DFT results

| crystal | symmetry | system | theory | remark | result |
|---|---|---|---|---|---|
| GeAs2O4 | P21/c | interstitial H | DD-RSH-CAM | further charges may be stable | (+1/−1) CTL above the VBM 2.64 eV; (+1/−1) CTL below the CBM 2.36 eV |
| YLa₃O₆ | Ia3̄ | V(O) migration, ion charge: -2, path: the easiest | r2SCAN on a learned potential's paths | - | diffusion energy barrier 0.75 eV |
| ZnGeAsP | Cc | missing As atom (V(As)) | r2SCAN with HSE06 band edges | further charges may be stable | (0/−1) CTL above the VBM 0.59 eV; (0/−1) CTL below the CBM 1.01 eV |
| Gd₂GeO₅ (101̄) surface | P2₁/c | top layer O, then O and O | r2SCAN meta-GGA | - | vertical relaxation of surface oxygen (negative towards the centre of the slab) -0.07 Å |
| Sc1.5In0.5Ge2O7 | C2/m | random alloy | r2SCAN meta-GGA | - | ΔE_f -2.53 eV per atom |
| ordered Mg₀.₅Zn₀.₅Te₀.₅Se₀.₅ | R3m | substitutional Pm on the Zn site (Pm(Zn)), defect formation energy minimized over growth conditions | r2SCAN+rVV10 with HSE06 band edges | further charges may be stable | E_form (E_F at midgap) 1.90 eV |
| tetragonal lutetium pyrogermanate (101) surface | - | top layer O, then O | r2SCAN meta-GGA | - | γ_surf 1.35 J m-2 |
| gallium niobate | C2/m | substitutional Mg on the Ga site (Mg(Ga)) | DD-RSH-CAM | - | (0/−1) CTL above the VBM 1.94 eV; (0/−1) CTL below the CBM 4.57 eV |
| Li2CoSnS4 | Pc | (010) surface, ending in S over LiCoS, from the bulk band edges | r2SCAN meta-GGA | - | CBM depth below vacuum 4.35 eV |
| Sr3SiO | Pnma | F on O's site, in the growth that favours it most | r2SCAN+rVV10 with HSE06 band edges | - | E_form (E_F at midgap) 0.37 eV |
| NdB3O6 | C2/c | O vacancy, site 8f at 0.11 0.11 0.71 | r2SCAN with HSE06 band edges | - | number of unpaired electrons per defect of charge +2 0.00; number of unpaired electrons per defect of charge 0 0.00; number of unpaired electrons per defect of charge -1 1; number of unpaired electrons per defect of charge -2 0.00 |
| AcSF | P4/nmm | missing F atom (V(F)) | r2SCAN with HSE06 band edges | - | FWHM at 300 K of the luminescence from hole capture by a centre of charge 0 0.45 eV |
| Sr₂V₀.₃₇₅Sn₀.₆₂₅O₄ | I4/mmm | random alloy | r2SCAN+U | - | ΔH_mix 6.2 meV/atom; enthalpic interaction parameter 0.186 eV per shared site; net spin magnetic moment per atom 0.00 μB per atom; ρ_calc 5.51 g/cc; relative volume of mixing ΔV_mix/V_Vegard 0.3 % |
| HoNaRb₂F₆ | I4/m | substitutional Nd on the Na site (Nd(Na)) | r2SCAN with HSE06 band edges | - | zero-phonon line for hole capture in charge state +1 7.20 eV; reorganization energy for hole capture by the q = +1 defect 1.90 eV; average phonon energy for hole capture in charge state +1 31 meV; S (Huang–Rhys, lower bound) for h⁺ capture at q = +1 61.2; classical nonradiative hole-trapping barrier (defect charge +1 before capture) 3.70 eV; emission maximum assuming radiative hole capture by a center of charge +1 5.30 eV |
| orthorhombic TiY₂O₅ | Pnma | substitutional Zr on the Y site (Zr(Y)), crystallographic site 4c, frac. coords. [0.14, 0.25, 0.56] | r2SCAN with HSE06 band edges | further charges may be stable | number of unpaired electrons per defect of charge +1 0.00; number of unpaired electrons per defect of charge 0 1 |
| BaLaZn2Ge2 | P-3m1 | (10-10) surface, ending in half a plane of BaLa over ZnGe | r2SCAN meta-GGA | - | WF 1.68 eV |